amorphous InGaZnO4 (cooled at 3 K/ps), O atom (bonded to 1 In and 2 Ga; 3.07 Å from the defect) at an O vacancy holding one H (charge +1; as H on metal; the missing O was bonded to 1 Ga and 2 Zn; nearest metals Ga at 1.5 Å, Zn at 2.0 Å, Zn at 2.6 Å, Ga at 2.9 Å and Ga at 2.9 Å) / r²SCAN (remark: such values missed their lab check; a learned potential made the glass; includes a lasting rearrangement of the glass) / NQCC C_Q for ¹⁷O: 5.86 MHz / quadrupolar asymmetry: 0.29